Simulation summary

At the r²SCAN+rVV10 level, a surface Zr atom (bonded to 6 O, and to N of the adsorbate; 1.4 Å below the adsorbate-free surface's top heavy atom; one of 2 alike) beside intact adsorbed Ti(NMe2)4 on hydroxylated monoclinic ZrO2 (-111) facet with 4.5 μ-OH groups per nm² (areal coverage of 0.75 per square nanometer) (remark: a bond of the surface opens) shows a d_min(Zr–O) of 2.02 Å, a largest bonded Zr–O distance of 2.36 Å and a surface–adsorbate Zr–N bond length of 2.38 Å.